DFT results

Zr4AuC2Sb [P-6m2]
functional: r²SCAN
unscreened plasma energy of free electrons: 3.63 eV
least unscreened plasma energy over polarisations: 2.65 eV
lowest plasmon: 16.21 eV
plasmonic quality −ε1/ε2 at 633 nm: 0.14
sunlight absorbed by an opaque piece: 43 %
daylight through a 10 nm film: 34 %